Simulation summary

formula	system	theory	remark	result
BP (F-43m) with Si on 1.56% of the P sites (6.7×10²⁰ cm⁻³)	periodic array of neutral dopants, at the undoped r2SCAN lattice, no spin-orbit coupling	HSE06 on r2SCAN geometries	not checked against measurements	folding-corrected band slope dE/dk at the Fermi surface relative to the undoped band's 0.96; unfolded spectral weight at the Fermi level 89 %; silicon admixture in the band at the Fermi energy 3.3 %; site-projected band weight at the Fermi surface (replaced atom, before doping) 0.9 %
amorphous InGaZnO4 surface carrying 6.9 × 10¹⁴ OH/cm²	band of the torsion of OH bonded to Ga (mixed with the skeletal bend at Si bonded to four O; Ga-O stretch of O bonded to Ga and Si; 2 modes per cell) at the reacting site after the step O-H* + Si(OEt)4 → O-Si(OEt)3* + EtOH, cell area 1.2 nm²	r2SCAN+rVV10	such values missed their lab check in r2SCAN+rVV10; one small patch, and a learned potential made the glass; the product may have lower forms	harmonic vibrational frequency of the band's lowest mode 552 cm^-1; max. harmonic freq. in the band 575 cm^-1; harmonic vibrational frequency for an electric field normal to the surface 568 cm^-1; harmonic vibrational frequency (E ∥ surface) 575 cm^-1
zinc-blende InP	vacancy–silicon defect pair (VP–SiIn), charge +1, Cs symmetry, atom: the defect's Si, with 3 P as neighbours	r²SCAN	-	highest local vibrational mode (LVM) frequency with only this atom allowed to move 339 cm^-1; single-atom vibrational frequency along the axis of intermediate stiffness with all other atoms frozen 338 cm^-1; single-atom vibrational frequency in the softest direction with all other atoms frozen 210 cm^-1
Al(CH3CH(CH2)CH3)Cl adsorbed on Al-terminated D023-ZrAl3(110)	-	rev-vdW-DF2	-	shortest Al-Zr distance (adsorbate Al, surface Zr) 2.80 Å; shortest adsorbate-surface Al-Al bond length 2.86 Å; shortest Cl-Al distance (adsorbate Cl, surface Al) 2.39 Å; d_Al–C of the adsorbed species 1.99 Å; longest carbon-carbon bond length in the adsorbate 1.54 Å; d_Al–Cl of the adsorbed species 2.39 Å
bare diamond(100), with symmetric dimers (2×1)	Si atom (in C2H6ClSi; bonded to 2 C and Cl, and to C of the surface) of reacted SiMe3Cl (split into C2H6ClSi (on C) and CH3 (on C)), adsorbed at an areal density of 0.99/nm²	r2SCAN ΔSCF on r2SCAN+rVV10 geometries	its lab check passed, but had no case like this; other products may be lower	Si 2p3/2 BE (vs. E_vac of the adsorbate-free surface, one-point calibration to experiment) 106.68 eV
amorphous indium zinc oxide with an atomic In:Zn ratio of 5:1	In atom (bonded to 5 O at 2.06 to 2.25 Å), pristine, quenched model 7	r2SCAN with semicore states	such values missed their lab check, which had only other elements; a learned potential made the glass	¹¹⁵In C_Q -262 MHz
Re3 cluster adsorbed on monolayer WS2	best structure from the search, no reaction with the substrate	r2SCAN+rVV10	this method missed its lab check; rests on an intact structure that is metastable against reacting with the surface	ΔE per atom relative to bulk metal 4.38 eV; E_bind per atom, free-atom reference (positive = stable) 3.58 eV
*CH3CH(CH3)OH → *CH3CH(CH3)O + *H on PF3*-precovered Ir(111), 2.9 PF3* nm⁻²	surface cell area 1.03 nm²	RPBE//rev-vdW-DF2	-	intrinsic activation energy of the surface step, from the adsorbed reactant 0.94 eV; ETS(covered) − ETS(clean), both relative to the gas phase 0.09 eV